| Formula | Space group | Case | Method | Remark | Surface energy γ [J m⁻²] |
|---|---|---|---|---|---|
| TiWSi4 | F222 | (110) surface, 8.2 Å film | PW91 | doubtful: it includes the strain energy of another functional's geometry | 2.24 |
| Co₂Fe₃Ni | P4/mmm, #123 | (110)-oriented surface, slab thickness = 4.1 Å | MEAM (force field) | - | 2.09 |
| alpha-Si₂W | - | (110)-oriented surface, slab thickness = 4.6 Å | PBEsol | doubtful: it includes the strain energy of another functional's geometry | 2.51 |
| AsMoP | Cmc2₁, #36 | (010)-oriented surface, slab thickness = 11.6 Å | r2SCAN | doubtful: it includes the strain energy of another functional's geometry | 1.07 |